the intermediate in the aqueous cleavage of the Ge-Ge bond of Ge(GeH3)(OH)2-GeH3 (a cluster model of germanium) by HF (1 further explicit water, etchant at 1 mol/L, direct path with no adduct; at this point: with the bond broken and a new group on the center) was studied in B3LYP-D4/C-PCM, where its germanium–germanium separation along the bond to the leaving group equals 4.112 Å, its interatomic distance between Ge and F in the new bond equals 1.786 Å and its angle subtended at the central atom by the added group and the leaving group equals 153 degrees. Within B3LYP-D4/C-PCM, the second transition state in the aqueous oxidation of the Ge-Ge bond of GeH(OH)2-GeH3 (a cluster model of germanium) by ClO⁻ (3 further explicit waters, etchant at 1 mol/L, multistep oxidation; at this point: Ge-O forms, Ge-Ge breaks and O-Cl breaks) is found to have a germanium–germanium separation along the bond to the leaving group of 2.571 Å and a magnitude of the unstable-mode frequency of 398 1/cm.